At the a mean-field microkinetic model on RPBE//rev-vdW-DF2 (worse than guessing on published processes) level, thermal ALD of Rh on Rh(211) from [RhCl(PF3)2]2, then O2 (doses: 10 Pa for 2 s then 100 Pa for 10 s, with 5 s purges) (remark: this model missed its lab check; every site acts as a step edge in the model; saturation is unsure, as dense layers rebuild the surface; the window has gaps; near this end, may be a numerical spike; near this end, a gap in growth may be false, as a full layer can jam in the model) shows a high-temperature end of the ALD window for a scan from 50 to 400 °C of 125 °C.
According to a mean-field microkinetic model on RPBE//rev-vdW-DF2 (worse than guessing on published processes), thermal ALD of Ir on Ir(211) from IrCp(CO)2, then N2H4 (doses: 10 Pa for 2 s then 100 Pa for 10 s, with 5 s purges) (remark: this model missed its lab check; every site acts as a step edge in the model; the precursor already loosens a ligand as it lands; the model has no sink for the precursor's carbon, so any that stays limits growth; no sign that the precursor is stable) has a high-temperature end of the ALD window for a scan from 50 to 400 °C of 400 °C.
According to a mean-field microkinetic model on rev-vdW-DF2 (worse than guessing on published processes), thermal ALD of Ru on Ru(0001) using sequential CpRu(CO)2Me, O3 and H2 pulses (doses: 10 Pa for 2 s then 100 Pa for 10 s then 100 Pa for 10 s, with 5 s purges) (remark: this model missed its lab check; the model has no sink for the precursor's carbon, so any that stays limits growth; no sign that the precursor is stable; rests on which adsorbates are assumed to crowd each other; the precursor may go on decomposing, so the real window may end far lower; the film may be impure) has a high-temperature end of the ALD window for a scan from 50 to 400 °C of 400 °C.
According to a mean-field microkinetic model on RPBE//rev-vdW-DF2 (worse than guessing on published processes), Mo growth on Mo(321) by thermal ALD, half-cycle A: MoF6, half-cycle B: B2H6 (doses: 10 Pa for 2 s then 100 Pa for 10 s, with 5 s purges) (remark: this model missed its lab check; every site acts as a step edge in the model; saturation is unsure, as dense layers rebuild the surface; near this end, etching may be this functional's error) has a high-temperature end of the ALD window for a scan from 50 to 400 °C of 325 °C.